Simulation summary

crystal, space group, system, method, mean distance to the nearest neighbour [Å], distance between the film's outermost nuclei [Å], shortest distance between two atoms [Å]
ordered GaAs0.5Sb0.5, "P3m1, No. 156", "(11-20) surface plane, 6.3 Å slab", DFT (r2SCAN), 2.486, 4.832, 2.409
rutile titanium dioxide, "P42/mnm, No. 136", "(110) surface plane, 9.7 Å slab", DFT (LDA), 1.871, 8.861, 1.816